Simulation summary

NiPd2Cu3 in P4/mmm by DFT (r2SCAN) -> bulk resistivity times mean free path along the axis where the product is largest 15.5 ×10⁻¹⁶ Ω m²
orthorhombic GaHfSi in Cmcm by DFT (r2SCAN) -> lightness (L*) 75, redness (a*) 0.00, CIELAB b* (+ yellow, − blue) -8, C* 8
tetragonal As2BaMnNi in I-4m2 by DFT (r2SCAN) -> net spin moment 0.6 μ_B/atom
YCuGa6 in P4/mmm by DFT (r2SCAN) -> lightness (L*) 83, redness (a*) 0.00, CIELAB b* (+ yellow, − blue) -2, C* 2
tetragonal AsCsMn in P4/nmm by hybrid DFT (HSE06) -> computed E_gap 1.6 eV
monoclinic O8P2W in C2/m by r2SCAN+rVV10 shifted to the HSE06 gap -> threshold energy for direct absorption of 1 per micrometer 4.10 eV, computed absorption onset relative to the band gap 0.48 eV, threshold energy for direct absorption of 10 per micrometer 4.78 eV, optical absorption coefficient for vertical transitions at a wavelength of 589 nm 0.00 per μm, ideal solar cell efficiency for a 0.5 μm thick absorber with direct absorption only 0.2 %
hexagonal As2FeSc6 in P-62m by DFT (r2SCAN) -> reflectance trough wavelength 460 nm, R at the reflectance dip 34 %
rhombohedral CrLi2O6Po in R3 by DFT (r2SCAN) -> energy offset between the first and second valence bands 0.44 eV
tetragonal SiVY in P4/nmm by DFT (r2SCAN) -> imaginary part of the interband dielectric function at 3 eV 9.8, imaginary part of the interband dielectric function at 5 eV 7.6
tetragonal AlVZr in P4mm by DFT (r2SCAN) -> imaginary part of the interband dielectric function at 0.5 eV 51, imaginary part of the interband dielectric function at 0.75 eV 52, imaginary part of the interband dielectric function at 1 eV 46, imaginary part of the interband dielectric function at 1.25 eV 33, imaginary part of the interband dielectric function at 1.5 eV 29, imaginary part of the interband dielectric function at 2 eV 25
monoclinic KNa3O5Tc in C2/m by hybrid DFT (HSE06) -> largest magnitude of the magnetisation integrated over one Tc-centred atomic sphere 0.47 μB
C6H6Br2Cl2CuN4 in P21/c by r2SCAN+rVV10 -> E_f -0.1 eV/atom